Task: estimate the BEEF-vdW result for La5Pb3C [No. 193].
Answer: DOS near E_F (about ±0.4 eV) 0.872 states/eV per atom

Q: What does LDA give for the ordered Cd0.5Hg0.5S0.25Se0.75(11-20) surface [No. 156] (film thickness 10.7 Å)?
A: The EA is 4.76 eV.

Q: What does r²SCAN give for the WNi2(110) surface [No. 71] (film thickness 6.4 Å)?
A: The DOS near E_F (about ±0.2 eV) is 0.718 states/eV per atom.

Q: What does r²SCAN give for Sn4PbHgSe6 [No. 12]?
A: The ρ is 6.951 g cm⁻³, the mean NN distance is 2.968 Å, the cell parameter a is 7.322 Å, the cell length b is 12.76 Å, the lattice parameter c is 7.345 Å and the conventional unit cell angle β is 109.3 °.

Q: What does r²SCAN give for Rb2VF2Br4 [I4/mmm]?
A: The calculated band-gap energy is 1.18 eV.

Q: What does r²SCAN give for the (111) surface of L12 Ni3Sn [Pm-3m] (4.2 Å film)?
A: The DOS near E_F (about ±0.2 eV) is 1.551 states/eV per atom.

Q: What does HSE06 give for In3Ga4P2As5 [No. 8]?
A: The E_form is -0.41 eV/atom.

Q: What does r²SCAN+SOC give for SrAg2BiF8 [No. 2]?
A: The DOS near E_F (about ±0.4 eV) is 0.488 states/eV per atom.

Q: What does r²SCAN+D3(BJ) give for a sheet of As2Te3?
A: The ionization potential (IP) is 4.96 eV.

Q: What does MACE-MPA-0 (machine-learned potential) give for FeIr2 [No. 164]?
A: The mean atomic volume is 13.7 Å³/atom.

Q: What does HSE06 give for CaPt4Ge2 [No. 136]?
A: The DOS near E_F (about ±0.4 eV) is 0.343 states/eV per atom.

Task: estimate the r²SCAN+rVV10 result for HgZn2Se3 [No. 9] (remark: doubtful: it includes the strain energy of another functional's geometry).
Answer: E_form -0.61 eV/atom

Q: What does HSE06 give for CsS3 [P-1]?
A: The calculated band-gap energy is 2.83 eV.

Q: What does SCAN+rVV10 give for ordered Hf0.5Ti0.5NiGe2 [No. 99]?
A: The DOS near E_F (about ±0.4 eV) is 0.643 states/eV per atom.

Q: What does r²SCAN give for Pb2CdSSe2 [No. 107]?
A: The mean atomic volume is 26.6 Å³/atom.

Q: What does r²SCAN give for a neutral Ni-on-Y antisite defect (Ni_Y) in YNiO3 [No. 167] (40-atom supercell)?
A: The DOS near E_F (about ±0.4 eV) is 0.221 states/eV per atom and the maximum atom-resolved spin moment is 1.732 Bohr magnetons.